With SCAN, we obtain for Hf2S2TeSe [P-1] (remark: doubtful: it includes the strain energy of another functional's geometry) an energy of mixing from HfSSe and HfSTe in the C2/m structure of 4.149 meV/atom.